r2SCAN+rVV10 run on SiMe3Cl adsorbed on bare wurtzite ZnO(10-10), adsorbed without dissociation, 0.75/nm² (remark: at best metastable, as a reacted form is lower in r2SCAN+rVV10) finished: shortest adsorbate–surface Cl–Zn distance = 2.49 Å, largest Si-Cl bond length change upon adsorption = 0.051 Å, largest Si-C bond length change upon adsorption = -0.013 Å